First-principles data

r2SCAN+rVV10 predicts that C14H24Si2 (C2/m) (remark: doubtful) has a mean electron mass of 2.30 m_e.